DFT results

At the HSE06 level, the (11-20) surface of Mg3Hf2 (space group R-3m) (7.9 Å film) shows a theoretical energy gap of 0.00 eV.
According to r2SCAN, the point defect Rh(Co) in MgIrCoAl (space group No. 216) (1 in 8) has a density of states within about 0.4 eV of the Fermi energy of 0.458 states/eV per atom.
According to LAK, L12 VIr3 has a density of states within about 0.4 eV of the Fermi energy of 0.573 states/eV per atom.
According to r2SCAN, CaCu2Pd2Zn2 (space group Imm2) has a V/N of 15.6 Å³/atom.
According to PBEsol, CaZnCl4 (space group No. 88) has a formation energy from the elements of -1.79 eV atom⁻¹.
At the HSE06 level, V3Mo (space group No. 225) shows a density of states within about 0.2 eV of the Fermi energy of 1.132 states/eV per atom and a ⟨vF⟩ of 5.295 10⁵ m/s.
At the HSE06 level, the point defect Mn(Mg) (site 2 of 5) in Mg15Bi (space group No. 187) (1 in 30) shows a density of states within about 0.4 eV of the Fermi energy of 0.363 states/eV per atom, a spin polarization around the Fermi energy of -3.30 %, a total magnetization of the cell of 4.11 μB and a maximum atom-resolved spin moment of 4.384 μB.
According to HSE06, the point defect Bi(Ge) in BaSrGeSe4 (space group No. 11) (1 in 4) (remark: doubtful: it includes the strain energy of another functional's geometry) has a ΔE_sub of 1.88 eV.
At the r2SCAN level, the (110) facet of RuPdGa2 (space group No. 225) (6.4 Å film) shows an average distance from each atom to its closest neighbor of 2.573 Å, a slab thickness between the outermost nuclei of 4.466 Å and a shortest nearest-neighbor distance of 2.520 Å.
According to r2SCAN, the (101) facet of Ta4FeRh (space group No. 124) (3.9 Å film) has a density of states within about 0.2 eV of the Fermi energy of 0.988 states/eV per atom.
At the LDA level, the point defect Y(La) (11-fold site) in La5Ni5Cu2 (space group No. 12) (1 in 15) shows a density of states within about 0.4 eV of the Fermi energy of 0.700 states/eV per atom.
According to BLYP+D3(BJ), the (100) facet of CsMgBi (space group No. 129) (7.5 Å film) (remark: doubtful: it includes the strain energy of another functional's geometry) has an E_surf of 0.61 J m-2.
At the PET-OMAD-S (machine-learned potential) level, SrCaCu4Al6 (space group No. 191) shows a V/N of 17.2 Å³/atom.
According to PBEsol, TiCo2NiSi2 (space group No. 31) (remark: without LO-TO splitting) has a highest-frequency Γ mode without LO–TO splitting of 466 cm-1.
At the PBEsol level, the (010) facet of LaCoN3 (space group No. 12) (6.0 Å film) shows a workfunction of 2.55 eV.
According to rVV10, the point defect Bi(Se) (site 1 of 2) in SeS2 (space group No. 1) (1 in 12) has a total magnetization of the cell of 1 μB and a maximum atom-resolved spin moment of 0.262 μB.
According to rev-vdW-DF2, the neutral point defect V(P) (site 4 of 4) in InAl4P4Sb (space group No. 160) (40-atom cell) (remark: doubtful: the moment doesn't fit the electron count, so bands are partly filled on this k-mesh) has a total magnetization of the cell of 0.779 μB and a maximum atom-resolved spin moment of 0.043 μB.
At the SevenNet-l3i5 (machine-learned potential) level, the neutral point defect Hf(In) in Hf3Zr3In (space group No. 176) (28-atom cell, from the pure elements) shows a ΔEf of 0.54 eV.
According to r²SCAN+SOC, the (100) facet of PdAu4Ag3 (space group No. 139) (10.1 Å film) has a workfunction of 4.80 eV.
At the MS1 level, Y substituting for Sr in SrZnSb2 (space group P4/nmm) (1 in 8) (remark: doubtful) shows a density of states within about 0.4 eV of the Fermi energy of 0.174 states/eV per atom.
At the r²SCAN+rVV10 level, a neutral Re interstitial in Mo3ReS4Se4 (space group Imm2) (24-atom cell, from the pure elements) (remark: doubtful: the cells may differ in a second way, such as a distortion that only some of them made, so their differences needn't come from the stated change) shows a ΔEf of 3.87 eV.
At the HSE06 level, the (100) facet of Ta4WC5 (space group No. 12) (13.5 Å film) shows a density of states within about 0.2 eV of the Fermi energy of 0.350 states/eV per atom.
At the WC level, AuBi (space group No. 225) (remark: doubtful: it includes the strain energy of another functional's geometry) shows a formation energy from the elements of 0.00 eV atom⁻¹.
At the r2SCAN level, the neutral point defect N(i) in CrNi14Cu (space group No. 123) (32-atom cell, from the pure elements) shows a ΔEf of 0.54 eV.
According to PBEsol, the (110) surface of TiMoGe4 (space group F222) (8.5 Å film) has a CBM depth below vacuum of 4.09 eV.
According to SevenNet-l3i5 (machine-learned potential), Ni2GeSi (space group No. 11) (remark: without LO-TO splitting) has a highest-frequency Γ mode without LO–TO splitting of 358 cm-1.
At the PBEsol level, the (10-11) facet of BaSi2 (space group No. 191) (11.6 Å film) (remark: doubtful: the reference from which the result counts may be unsound) shows an E_surf of 0.51 J m-2.
According to optB86b-vdW, CoRuNi2Si2 (space group No. 31) (remark: doubtful: it includes the strain energy of another functional's geometry) has a formation energy from the elements of -0.47 eV atom⁻¹.
At the r2SCAN level, In2AlGa3P4As2 (space group No. 5) shows a compression modulus of 76 GPa.
At the SG4 level, the (110) surface of V3WCr (space group C2/m) (8.7 Å film) shows a workfunction of 3.78 eV.
According to LDA, the point defect Cr(Ir) in Ca4IrO6 (space group No. 167) (1 in 4) (remark: doubtful: the moment doesn't fit the electron count, so bands are partly filled on this k-mesh) has a total magnetization of the cell of 5.342 μB and a maximum atom-resolved spin moment of 2.141 μB.
At the PBEsol level, PtNiAl3 (space group No. 156) shows a formation energy from the elements of -0.80 eV atom⁻¹.